Simulation summary

1. Sc4MgP4S in I4/mmm, gap: HSE06, wavelength: 300, period: 82, width: 25, height: 123: Meep, on r2SCAN polarization contrast ratio of the wire grid at a wavelength of 300 nm 23.4 dB, transmittance of the wire-grid polarizer at 300 nm 65 %